{"formula": "HfO2", "sg": "Pca21", "case": "vacancy of Hf, charge -1, spin 1/2, about C1 symmetry, nucleus: Hf with 7 O at 2.02 to 2.40 Å, 2.4 Å from the atom with the most spin", "xc": "DD-PBE0 on HSE06 geometries", "remark": "the state is in doubt; the electron may be partly the host's own; the isotropic part lacks core polarization", "Hf-177 isotropic HFCC [MHz]": -3.75, "dipolar ¹⁷⁷Hf hyperfine coupling constant T (A∥ = a_iso + 2T) [MHz]": 1.24}